DFT (r2SCAN) gives AgGaTe2 (I-42d) a Hill-averaged shear modulus G_H of 18.24 GPa, a Young's modulus (Voigt–Reuss–Hill average) of 48.44 GPa, a stiffness matrix element C11 of 63.42 GPa, a stiffness matrix element C12 of 38.13 GPa and a stiffness matrix element C13 of 39.55 GPa.